- amorphous Al2O3 with 7.2 OH per nm², reaction [C5H7O2]* + Ru(tmm)(CO)3 → [C5H7O2]Ru(tmm)(CO)2* + CO (Ru(tmm)(CO)3 = tricarbonyl(trimethylenemethane)ruthenium) at a full inhibitor layer of acetylacetone (enol) (bound by Hacac + OH* → C5H7O2* + H2O; 3.6 per nm²), 1.11 nm² cell, gas at 10 Pa: transition-state theory on ωB97M-V//r2SCAN+rVV10 (remark: not checked against measurements; an unconfirmed saddle; one patch of a glass that a learned potential made; the slab has a lower form; with estimated vibrations) E_a(from adsorbed state, 250 °C) in the Arrhenius rate law 1.68 eV, log10(k/s⁻¹) from the adsorbed state at 250 °C -4.2, log10(k_rev/s⁻¹) at 250 °C 8.4, log10 of the reaction probability per impingement at T = 250 °C -16.6
- gaseous W(O)Me2, name: dimethyloxotungsten: B2GP-PLYP-D3(BJ)//ωB97X-D3(BJ) (remark: not checked against measurements) VDE of the anion 1.14 eV
- amorphous Si₃N₄, surface groups: 4.3 NH₂/nm² + 4.3 NH/nm², reaction Ru(dmbd)(CO)3 → Ru(dmbd)(CO)2* + CO (Ru(dmbd)(CO)3 = tricarbonyl(2,3-dimethylbutadiene)ruthenium) at a full inhibitor layer of butanal (bound by butanal → C4H8O*; 0.9 per nm²), slab cell with a surface area of 1.16 nm²: optB88-vdW//r2SCAN+rVV10 (remark: not checked against measurements; a spectator ligand has slipped on or left its metal; its edge-sharing tetrahedra may be unusually reactive; one patch of a glass that a learned potential made; the slab has a lower form) ΔE, separated reactants → separated products 1.12 eV
- adsorbed palladium cluster of 4 atoms on clean AlN(10-10), no reaction with the surface: rev-vdW-DF2 (remark: the same calculation in r2SCAN+rVV10 missed its lab check) energy of the heaped or upright form less the flat-lying form 0.20 eV
- scission of surface-bound CHCCCHCHC into surface-bound CCHCHC and CHC on Ir(211) predosed with O to 5.5 atoms/nm², lateral cell area: 1.09 nm²: harmonic transition-state theory on optB88-vdW//rev-vdW-DF2 (remark: the same calculation in rev-vdW-DF2 missed its lab check on clean surfaces' barriers; the barrier may be far too high, as the top wasn't joined to the reactant; no saddle, as the path falls straight to the products) log10 of the rate constant of the forward reaction in s⁻¹ at 200 °C -1.4, log10 of the rate constant of the forward reaction in s⁻¹ at 300 °C 1.1, log10 of the rate constant of the forward reaction in s⁻¹ at 400 °C 2.8, log₁₀(k_−1/s⁻¹), reverse step, per site with θ = 1 for each reacting adsorbate, T = 300 °C -3.6
- SiTi (space group Pnma, orthorhombic), germanium substituting for silicon (Ge_Si): r2SCAN defect relaxation volume (192-site supercell) 2.4 Å³, separation between the defect atom and its nearest Si neighbour 2.45 Å, Q_Bader(Ge), defect atom -1.30 e
- a free-standing (011) film of 8 cation layers cut from polar orthorhombic (Pca21) Hf0.5Zr0.5O2, polar axis c, Hf and Zr in alternate planes, at +3% biaxial strain, with 1 × (OH⁻ added on the positive face and H⁺ added on the negative face) per 40 Å² cell: r2SCAN+rVV10 (remark: not checked against measurements) effective coordination number (ECoN) of cation layer 7 from the positive polar face 6.5, effective coordination number (ECoN) of cation layer 8 from the positive polar face 5.1
- missing O atom with H added, near the boundary of amorphous Al₂O₃ on amorphous InGa₃Zn₂O₈, 2.0 Å deep in a-Al₂O₃, measured from interface 1: HSE06 (remark: one site in one model; one charge is only metastable; the passivant doesn't stay bonded at the defect; includes a wider rearrangement of the stack; an unsure charge correction; this method missed its lab check) Fermi level above the amorphous InGa₃Zn₂O₈ VBM at which charge states +3 and +1 have equal formation energy 3.45 eV
- bare (110)-oriented molybdenum surface, C atom (in C10H9ClHf; bonded to 2 C and Hf, and to 2 Mo of the surface) of reacted HfCp2Cl2 (split into C10H9ClHf (on Mo), H (on Mo) and Cl (on Mo)), adsorbed at an areal density of 0.89/nm²: PBEsol ΔSCF on r2SCAN+rVV10 geometries (remark: not checked against measurements; other products may be lower) core-level C 1s binding-energy shift (relative to C bonded to H, 2 C and Hf in gaseous HfCp2Cl2, after adding the adsorbate-free surface's work function) -1.38 eV
- gaseous ScCl3(NHMe2)⁺, doublet, in loosely held pieces, cation of: trichloro(dimethylamine)scandium: ωB97X-D3(BJ) vibrational zero-point energy 2.599 eV
- Al(CH₃CH(CH₂)CH₃)Cl₂ adspecies on the (110) surface of Al/Co-terminated CoAl: rev-vdW-DF2 (remark: some starts fell apart, so it may be short-lived) r_max(Al–Cl), adsorbate-internal bonds 2.35 Å
- Cu3/Cu(100), lowest-energy structure found, unreacted with the surface: r2SCAN+rVV10 (remark: this method missed its lab check) energy released per atom when isolated adatoms aggregate into the cluster (positive if exothermic) 0.27 eV, E_(N−1) + E_1 − E_N (adsorbed clusters and isolated adatom) 0.44 eV, excess energy per atom relative to the bulk metal 0.46 eV, average energy per atom needed to remove all atoms of the cluster from the surface to vacuum as free atoms 3.68 eV
- gaseous bismuth trichloride (BiCl3), Bi atom (bonded to 3 Cl), isolated molecule: RPBE ΔSCF on r2SCAN+rVV10 geometries (remark: its lab check passed, but lacked some of these elements) core-level Bi 4f7/2 binding-energy shift (relative to Bi bonded to 3 C in gaseous BiMe3) 3.15 eV
- amorphous Ta₂O₅ with 4.7 OH per 100 Å² of surface, reaction Ru(tmm)(CO)3 → Ru(tmm)(CO)2* + CO (Ru(tmm)(CO)3 = tricarbonyl(trimethylenemethane)ruthenium) at a full inhibitor layer of trimethoxy(propyl)silane (bound by Si(nPr)(OMe)3 + H* → SiC5H13O2* + CH4O; 1.6 per nm²), less one molecule per cell,, slab cell with a surface area of 1.27 nm²: HSE06-D3(BJ)//r2SCAN+rVV10 (remark: not checked against measurements; one patch of a glass that a learned potential made; the slab has a lower form) ΔE, separated reactants → adsorbed products 0.44 eV, ΔE, separated reactants → separated products 0.67 eV
- La2TeI2 (space group R-3m), r2SCAN structure: r2SCAN + SOC (remark: without dispersion, so weakly bound layers or chains may lie too far apart) ρ₀λ product along a (constant mean free path approximation) 24.6 ×10⁻¹⁶ Ω m², resistivity–mean free path product for transport along c, constant-λ approximation 7650 ×10⁻¹⁶ Ω m², product of bulk resistivity and electron mean free path ρ_0λ (constant λ, conductivity averaged over directions) 36.8 ×10⁻¹⁶ Ω m²
- Ga vacancy containing extra H near the interface of amorphous Al₂O₃ on amorphous InGaZnO₄, 2.2 Å deep in a-InGaZnO₄, measured from interface 1: HSE06 (remark: one site in one model; the passivant doesn't stay bonded at the defect) net spin magnetic moment in charge state +4 0.00 μ_B, shortest bond length of the H atom, to O, charge state +4 0.979 Å, q_IAO(H), charge state +4 0.39 e
- hydrogenated amorphous silicon carbonitride (a-SiCN:H, 39 at.% H, Si₃₆N₂₂C₂₈H₅₄ cell), reaction Si-H + CH3OH → Si-OCH3 + H2 of one molecule with one Si-H bond, via the lowest-energy TS located among the bonds studied: PBE0-D3(BJ) on r2SCAN+rVV10 geometries (remark: barely checked against measurements; the glass is a bond-switching model; probably about 0.2 eV too low, to judge by coupled cluster on molecules) reaction barrier measured from the molecule's most stable state beside the bond 1.54 eV
- gas-phase ion-pair formation e⁻ + BMe2(NCO) → BMe2⁺ + NCO⁻ + e⁻: CCSD(T)//ωB97X-D3(BJ) (remark: not checked against measurements) thermodynamic energy threshold E_thr at 0 K 8.35 eV
- MgO (space group Fm-3m), B on Mg's site next to interstitial H, charge +2, Cs symmetry, local vibrational mode: the highest of 7, mainly a stretch of O-H: r2SCAN H→D isotope shift of the defect's harmonic vibrational frequency -966.4 cm^-1, ν(H)/ν(D) (harmonic, H → D at the defect) 1.374, harmonic wavenumber shift Δν for ¹⁸O-for-¹⁶O substitution at one oxygen atom 0.97 Å from the defect's hydrogen -11.5 cm^-1
- TiN(111), with a full layer of O in the places of the next N, and H on one O in three, surface O atom (bonded to 3 Ti; accepting an H bond from N; 0.1 Å below the adsorbate-free surface's top heavy atom) beside reacted N2H4 (turned into H5N2 (with H from the slab, with no bond to the surface)), coverage 1.08 per nm²: r2SCAN ΔSCF on r2SCAN+rVV10 geometries (remark: its lab check passed, but had no case like this; an idealized termination; other products may be lower) O 1s XPS peak position on a Fermi-referenced binding-energy scale calibrated with one measured line 530.36 eV
- metathesis reaction Ga(CH₃)₃ + Si₂H₆ → GaH(CH₃)₂ + CH₃SiH₂SiH₃ in the gas phase: PBE0-D3(BJ)//ωB97X-D3(BJ) (remark: not checked against measurements) enthalpic barrier at 298 K from infinitely separated reactants along the singlet reaction path 96.4 kJ/mol
- bare Si(100), with buckled dimers (p(2×2)), surface Si atom (bonded to 2 Si, and to O of the adsorbate; 0.5 Å below the adsorbate-free surface's top heavy atom) beside reacted N2O (split into N2 (with no bond to the surface) and O (on Si)), coverage 0.85 per nm²: HSE06 ΔSCF on r2SCAN+rVV10 geometries (remark: other products may be lower; less sure, as electrons probably drifted into a level that the hole pulls down) silicon 2p3/2 ionisation energy referred to the adsorbate-free surface's vacuum level after calibration against a single measured line 105.57 eV, Si 2p3/2 binding energy shift relative to the substrate peak 1.28 eV
- In vacancy with 2 added H atoms near the amorphous Al₂O₃/amorphous In₃GaZn₂O₈ interface, 2.3 Å deep in a-In₃GaZn₂O₈, measured from interface 1: HSE06 (remark: one site in one model) net spin magnetic moment in charge state +2 1 μ_B, maximum Hirshfeld spin moment on a single atom (O), charge state +2 0.46 μ_B
- the first transition state in the aqueous cleavage of the Zn-O bond of Zn(OH)(H2O)2-OSn(OH)3 (a cluster model of an oxide of In, Ga, Zn or Sn, such as IGZO or ITO) by H2O2 (keeping its O-O bond), 3 further explicit waters, etchant at 1 mol/L, a path on which the metal first binds the new group; at this point: Zn-O forms: B3LYP-D4/C-PCM Zn-O bond distance (bond to the leaving group) 1.997 Å, magnitude of the imaginary frequency ν‡ 59 cm^-1, Zn-O distance (forming bond) 2.556 Å, angle between the incoming and leaving groups at the reaction center 91 °
- aqueous reaction in which a water molecule cleaves the B-O bond of B(OH)₂-OSi(OH)₃ (model cluster for borosilicate glass), in neat water with 3 additional explicit waters, associative route: PBE0-D3(BJ)/SMD//B3LYP-D4 (remark: this method missed its lab check; the change with temperature is unreliable) log10 k (Eyring, per bond, k in s⁻¹, 80 °C, pure water) 4.4, log10 k (Eyring, per bond, k in s⁻¹, 160 °C, pure water) 4.2
- Langmuir–Hinshelwood step WOF₄* + BH₂* → WOF₃* + BH₂F* on W(110): r2SCAN+rVV10//rev-vdW-DF2 (remark: the same calculation in rev-vdW-DF2 missed its lab check) activation energy E_a (reference: reactants adsorbed separately) 0.89 eV
- low-density a-InGaZnO₄ (ρ = 4.75 g/cm³), O atom (bonded to 1 In, 1 Ga and 1 Zn at 1.77 to 2.14 Å), sample 3, generated by quenching, no defect introduced: r2SCAN (remark: such values missed their lab check; a learned potential made the glass) oxygen-17 quadrupolar coupling C_Q 4.09 MHz, η (EFG) 0.72
- the gas-phase dissociative ionization e⁻ + 2-C5F8 → CF3CFCCCF3 + F⁺ + 2 e⁻, parent molecule: octafluoro-2-pentyne: PBE0-D3(BJ)//ωB97X-D3(BJ) thermodynamic energy threshold E_thr at 0 K 21.60 eV
- gaseous Si(iPr)Cl2, name: dichloro(isopropyl)silicon: ωB97M-V//ωB97X-D3(BJ) (remark: not checked against measurements) VIE 8.06 eV, adiabatic ionisation energy 6.97 eV, vertical electron affinity (VEA) 1.38 eV, VDE of the anion 2.98 eV
- hexagonal SiC (4H, P6₃mc) with 1.0×10²¹ P atoms/cm³ occupying 2.08% of the Si positions, ordered array of neutral impurities on quasi-cubic (k) sites, 4 nearest-neighbor C, pure host's r2SCAN lattice, local symmetry 3m, spin-orbit coupling neglected: LAK on r2SCAN geometries (remark: not checked against measurements; another form is close in energy, and other methods may prefer it) change in energy on doping of the lowest level arising from the conduction band edge splitting -0.105 eV, unfolded spectral weight of the lowest component of the split conduction band minimum 32 %, dopant-induced shift of the second-lowest CBM sublevel -0.055 eV, spectral weight of the second-lowest CBM-derived level 61 %
- amorphous phase of In-Ga-Zn-O with 5:1:6 cation stoichiometry, O atom (bonded to 1 In, 2 Ga and 1 Zn; to 2 Ga and 1 Zn without the defect; 3.98 Å from the defect) at an O vacancy holding two H (charge +2; as one H on metal and a hydroxyl; the missing O was bonded to 3 In; nearest metals In at 2.0 Å, In at 2.3 Å, In at 2.6 Å, In at 2.9 Å and In at 3.3 Å): LAK on r2SCAN geometries (remark: such values missed their lab check; a learned potential made the glass) oxygen-17 quadrupolar coupling C_Q 4.11 MHz
- Bi at the Cu/SiO₂ coincidence phase boundary, (111) plane of Cu against the O-terminated (0001) plane of α-quartz SiO₂, energetically preferred site, 0.66 nm² of interface per solute atom, 4:1 surface cells matched at 0°, mismatch strain of 2.8% and 2.8% taken up by SiO₂: r2SCAN (remark: an idealized interface, with no sites tried inside the SiO2) shortest Bi-O distance from the solute 2.43 Å, shortest Bi-Cu distance from the solute 2.62 Å, shortest Bi-Si distance from the solute 3.28 Å, net Bader charge of the Bi solute 0.58 e, Voronoi volume V_V of solute Bi 15.4 Å³